First-principles data

Within HSE06@PBE, the (010) ordered Sn<sub>0.5</sub>Ge<sub>0.5</sub>Te surface (Cm) (film 4.3 angstroms in thickness) is found to have an ionization potential (IP) of 4.64 eV. Within HSE06@PBE, the (010) LiBO<sub>2</sub> surface (P2<sub>1</sub>/c) (film 6.6 angstroms in thickness) is found to have an ionization potential (IP) of 7.75 eV.